Calculated properties

Experiment gives CoAl2O4 (Fd-3m) an ordered moment of 1.9 μB (spinel, for Co, collinear, along [001]). Calculations on CoAl2O4 in Fd-3m with r2SCAN+U yield a maximum atomic magnetic moment μ_max of 2.50 μ_B, a μ0M of 0.00 T and an energy advantage of parallel spin alignment over the best alternative arrangement of -11 meV per magnetic atom.
With r²SCAN, we obtain for a (3 0 1) slab of tetragonal Co8Zn in I4/mmm, No. 139 a γ_surf of 2.20 J m-2.